First-principles data

Crystal & Symmetry & Theory & Remark & Result \\
\hline
lithium aluminum diselenide (LiAlSe₂) & P-3m1 & r²SCAN & - & hole conductivity effective mass (directional harmonic mean) 0.497 m0 \\
In₂LuAlS₆ & R3 & optB88-vdW & - & hole conductivity effective mass (directional harmonic mean) 0.974 m0 \\
Pb₆ZnSe₇ & I4/mmm & HSE & doubtful & hole conductivity effective mass (directional harmonic mean) 0.253 m0 \\
HgZn₂S₃ & P6₃mc & DFT-LDA & - & hole conductivity effective mass (directional harmonic mean) 0.291 m0 \\
BaPdO₃ & P6₃/mmc & OFR2 & doubtful & hole conductivity effective mass (directional harmonic mean) 2.741 m0 \\
CdZn₃Te₂S₂ & Amm2 & DFT-LDA & - & hole conductivity effective mass (directional harmonic mean) 0.199 m0 \\
KRb2InCl6 & R-3 & r²SCAN & doubtful & hole conductivity effective mass (directional harmonic mean) 3.103 m0 \\
MgBeZnTe3 & P3m1 & r²SCAN & - & hole conductivity effective mass (directional harmonic mean) 0.317 m0 \\
RbLiMg3O4 & Cm & LAK & doubtful & hole conductivity effective mass (directional harmonic mean) 4.583 m0 \\
K2Rb2SSe & P4mm & AK13 & doubtful & hole conductivity effective mass (directional harmonic mean) 4.055 m0 \\
chalcopyrite CdSiSb₂ & - & r²SCAN & - & hole conductivity effective mass (directional harmonic mean) 0.087 m0; Voigt–Reuss–Hill shear modulus 25.93 GPa; VRH Young's modulus 66.57 GPa; elastic constant C11 76.72 GPa; elastic constant C12 37.87 GPa \\
LiBSiS₄ & I-4 & GGA-PBEsol & - & hole conductivity effective mass (directional harmonic mean) 0.614 m0; Voigt–Reuss–Hill shear modulus 24.95 GPa; VRH Young's modulus 63.87 GPa; elastic constant C11 82.72 GPa; elastic constant C12 17.65 GPa \\
PdPtTe₂O₆ & P-1 & rVV10 & - & hole conductivity effective mass (directional harmonic mean) 1.885 m0; Voigt–Reuss–Hill shear modulus 19.37 GPa; VRH Young's modulus 50.62 GPa; maximum zone-centre vibrational frequency of the computational cell 631.4 1/cm; mixing energy relative to PdTeO₃ and PtTeO₃ in the P21/m structure -1.649 meV atom⁻¹; Poisson's ratio (Voigt–Reuss–Hill average) 0.307 \\
In3Al2PAs4 & R3m & GGA-PBEsol & - & hole conductivity effective mass (directional harmonic mean) 0.100 m0 \\
Rb₂TaSCl₅ & I4mm & GGA-PBEsol & doubtful & hole conductivity effective mass (directional harmonic mean) 1.615 m0 \\
Ag₂HfBr₂Cl₄ & C2/m & r²SCAN+rVV10 & doubtful & hole conductivity effective mass (directional harmonic mean) 1.504 m0 \\